Computed values

With r2SCAN+U, we obtain for CdScPuO6 (P-31c) a net magnetic moment of 0.11 μB/atom.

Calculations on Mn₂Au₅ (C2/m) with DFT (r2SCAN) yield a net magnetic moment of 0.00 μB/atom.

Calculations on MnPo2O6 (P21/c) with r2SCAN+U yield a net magnetic moment of 0.33 μB/atom.

Calculations on Cs₂NbCl₄F₂ (I4/mmm) with r2SCAN+rVV10 yield a net magnetic moment of 0.00 μB/atom.

Calculations on Mn₂Pt₅In (Pbam) with DFT (r2SCAN) yield a net magnetic moment of 1.16 μB/atom.

Calculations on NiRh6Pt5 (Immm) with DFT (r2SCAN) yield a net magnetic moment of 0.43 μB/atom.

With r2SCAN+rVV10, we obtain for Li₃Ce₃USe₈ (R3̄m) a net magnetic moment of 0.33 μB/atom.

With r2SCAN+rVV10, we obtain for Rb2MnZr3S8 (R3m) a net magnetic moment of 0.00 μB/atom.

Calculations on Ba2NpS6 (P42/nmc) with r2SCAN+rVV10 yield a net magnetic moment of 0.33 μB/atom.

With DFT (r2SCAN), we obtain for EuGe₃ (P6₃/mmc) a net magnetic moment of 0.00 μB/atom.

Calculations on CrPt₈Zn₂ (C2/m) with DFT (r2SCAN) yield a net magnetic moment of 0.00 μB/atom.

With r2SCAN+U, we obtain for Na₂CaNpBr₈ (P2/m) a net magnetic moment of 0.00 μB/atom.

With r2SCAN+rVV10, we obtain for C₃₀H₂₆CuN₄O₄ (P1̄) a net magnetic moment of 0.02 μB/atom.

Calculations on dihafnium nitride (R3̄m) with DFT (r2SCAN) yield a net magnetic moment of 0.00 μB/atom.

Calculations on Na₂Ba₆Mn₂Ta₂O₁₇ (P3̄m1) with r2SCAN+U yield a net magnetic moment of 0.14 μB/atom.

Calculations on Ba₂CuTeO₆ (I4/mmm) with DFT (r2SCAN) yield a net magnetic moment of 0.00 μB/atom.

Calculations on Sr₂Ca₃Zn₂ (C2/m) with DFT (r2SCAN) yield a net magnetic moment of 0.07 μB/atom.

With r2SCAN+rVV10, we obtain for C12H4CoS12 (P-1) a net magnetic moment of 0.00 μB/atom.

Calculations on CeIrH4 (C2/c) with DFT (r2SCAN) yield a net magnetic moment of 0.00 μB/atom.

Calculations on K₂CaVF₆ (Fm3̄m) with r2SCAN+U yield a net magnetic moment of 0.00 μB/atom.

Calculations on TiTa₃Se₆ (P6₃22) with DFT (r2SCAN) yield a net magnetic moment of 0.10 μB/atom.

With DFT (r2SCAN), we obtain for Ce₂WN₄ (I4/mmm) a net magnetic moment of 0.00 μB/atom.

With DFT (r2SCAN), we obtain for VPdPt (Cmcm) a net magnetic moment of 0.00 μB/atom.

Calculations on Y₁₀Al₃Bi₃ (P6̄2m) with DFT (r2SCAN) yield a net magnetic moment of 0.04 μB/atom.